DFT results

We ran HSE on a carbon–carbon defect pair ($\mathrm{C_{O}}$–$\mathrm{C_{O}}$) in monoclinic HfO$_2$ (energetically preferred configuration in each charge state) (remark: the supercell may bias an open shell's anisotropy; not checked against measurements) and found that its change in charged-state formation energy at E$_F$ = VBM, q = +1, hydrostatic ΔV/V = -1.5% is 32 meV, its formation enthalpy change of the defect in charge state +1 with -2% equibiaxial strain in the (001) plane, Fermi energy at the valence-band edge is 87 meV, its formation enthalpy change of the defect in charge state +1 with +2% equibiaxial strain in the (001) plane, Fermi energy at the valence-band edge is -156 meV, its ΔE^f (q = +1, E$_F$ = E$_v$, σ ∥ [100], ε = -1%) is 40 meV and its ΔE^f (q = +1, E$_F$ = E$_v$, σ ∥ [100], ε = +1%) is -48 meV.